When the N interstitial in indium gallium zinc oxide (P2/m) (Ga and Zn ordered in rows, charge +2, C1 symmetry, local vibrational mode: the 3rd highest of 3 found about its light atoms, mostly of atoms other than the defect's N) is calculated with PBEsol at r2SCAN's lattice (remark: its lab check passed, but had no case like this; further local modes may be missing), the harmonic frequency is 745 cm-1. When the removal of one surface atom as GeH2(g) on Ge(100)-p(2×2) + 3.1 H/nm², adsorbed on the bare buckled-dimer surface (simulation cell with a 1.28 nm² cross-section parallel to the surface) is calculated with HSE06//r2SCAN+rVV10 (remark: not checked against measurements; an upper bound), the energy of removal at the most favourable site found, using surface ligands where any are needed is 4.70 eV.